Compound & Case & Method & Remark & Result \\
\hline
bare Ni(111) & ordered monolayer of the phosphonic acid C12H11O3P (R-PO(OH)2 → RPO3H* + ½ H2, R = biphenyl-4-yl), 3.21 molecules per nm², 1 per cell & r2SCAN+rVV10 on rev-vdW-DF2 geometries & this kind of calculation missed its lab check; such changes were mostly too negative & change in work function on coating -1.16 eV \\
unmodified GaN (10-10) surface & ordered monolayer of the amine C18H39N (R-NH2 → RNH2*, R = octadecyl), areal density 2.43 nm⁻², 2-molecule supercell & rev-vdW-DF2 & this kind of calculation missed its lab check; such changes were mostly too negative; protons moved, so the layer isn't quite the equation's product & change in work function on coating (the step in the vacuum level, with no band bending) -0.54 eV \\